PbTi9O20 [C2/m, monoclinic] / r2SCAN / computed band gap Eg 2.0 eV